PW91 run on orthorhombic In2GaAs3 (1 0 0) surface (Imm2, No. 44), 8.4 Å thick layer finished: ionization potential = 4.95 eV
PBEsol run on tetragonal NbSiAs (P4/nmm, No. 129), Al dopant on a Si site (AlSi), substituted fraction x = 1/8 finished: density of states within about 0.4 eV of the Fermi level = 0.240 states/eV per atom
PBE run on ZnSnO3 (C2/m), (001) surface, 12.0 Å film finished: ionization potential = 7.66 eV
PBE run on YAl7N8 (Cmmm), C substituting for N (site 2 of 3), 6.25% C (remark: doubtful: the moment doesn't fit the electron count, so bands are partly filled on this k-mesh) finished: net spin moment of the cell = 0.751 μB, largest spin moment on one atom = 0.257 μB